DFT results

1. surface reaction NH<sub>2</sub>N_ads → NH<sub>2</sub>_ads + N_ads on single-crystal Ru(0001): optB88-vdW//rev-vdW-DF2 (remark: not checked against measurements) energy change of the surface reaction, each species adsorbed on its own -1.62 eV
2. dried amorphous SiO<sub>2</sub> surface exposing strained Si sites (free OH density 1.4 nm⁻²), reaction HfCl4 → HfCl3* + Cl* (opening one of the surface's Si-O bonds), 1.45 nm² surface unit cell: rev-vdW-DF2//r²SCAN+rVV10 (remark: not checked against measurements; one patch of a glass that a learned potential made; the slab has a lower form) reaction energy from the separated reactants to the adsorbed products -2.61 eV
3. surface reaction CH<sub>2</sub>CHO_ads → CH<sub>2</sub>CO_ads + H_ads on single-crystal Mo(110): r²SCAN+rVV10//rev-vdW-DF2 (remark: not checked against measurements) energy change of the surface reaction, each species adsorbed on its own -0.32 eV
4. formation of acac* and O* from CH<sub>3</sub>C(O)<sub>2</sub>CHC(CH<sub>3</sub>)O* on the (211) surface of Rh, acac: acetylacetonate: rev-vdW-DF2 (remark: not checked against measurements) energy change of the surface reaction, each species adsorbed on its own -0.82 eV